- ScSi2 (scandium disilicide) in P6/mmm, #191: r²SCAN-L formation energy from the elements -0.3 eV atom⁻¹
- Mn3FeAl4 in P4/mmm, -1.5% uniaxial strain along [001]: DFT-PBEsol N(E) within ~0.2 eV of EF 0.768 states/eV per atom, degree of spin polarisation around EF -64.22 %, largest single-site spin moment (m_max) 2.010 μ_B, spin-orbit-induced magnetic anisotropy energy (positive for an easy axis) 0.105 meV per atom, magnetocrystalline anisotropy energy per unit volume (positive values favor an easy axis) 1.385 MJ/m³, orbital magnetic moment μL of the most magnetic species 0.046 μ_B